Computed values

| formula | space group | theory | result |
|---|---|---|---|
| Ag2GaAlO4 | Pc, monoclinic | r2SCAN | theoretical density 5.93 g/cm³; ΔE vs. competing phases 90 meV per atom; atomization energy per atom 4.65 eV per atom |
| FeRhIn6 | Pmn21, orthorhombic | PBEsol | largest site-resolved magnetic moment 0.95 Bohr magnetons; volume magnetization μ_0M 0.07 T; Fermi-level spin polarization magnitude 28 %; magnetic energy difference ΔE = E_other − E_FM (lowest-energy other order) 9 meV per magnetic atom |